Within DFT-HSE06, K4MgTe3O12 in P1 is found to have a theoretical minimum vertical gap between the valence and conduction bands of 3.15 eV.

trigonal K2LiCoH6 in P-3m1 was studied in DFT-PBE, where its theoretical minimum vertical gap between the valence and conduction bands equals 1.98 eV.

Within r2SCAN+U, monoclinic CoFeVO5 in C2/m is found to have a theoretical minimum vertical gap between the valence and conduction bands of 1.89 eV.

rhombohedral LiCuF2 in R-3m was studied in DFT-HSE06, where its theoretical minimum vertical gap between the valence and conduction bands equals 4.66 eV.

Within DFT-HSE06, orthorhombic Rb3AuPb4 in Pmmn is found to have a theoretical minimum vertical gap between the valence and conduction bands of 0.88 eV.

Within DFT-HSE06, SrBiO3 in R-3 is found to have a theoretical minimum vertical gap between the valence and conduction bands of 2.30 eV, a density of 7.35 g/cm³ and a signed distance to the hull of all other phases (positive above) of 32 meV/atom.

Within DFT-HSE06, GaAl(BO3)2 in R-3 is found to have a theoretical minimum vertical gap between the valence and conduction bands of 7.06 eV, a density of 4.33 g/cm³ and a signed distance to the hull of all other phases (positive above) of 12 meV/atom.

Within DFT-r2SCAN, triclinic Sr2ScOsO6 in P-1 is found to have a theoretical minimum vertical gap between the valence and conduction bands of 0.97 eV.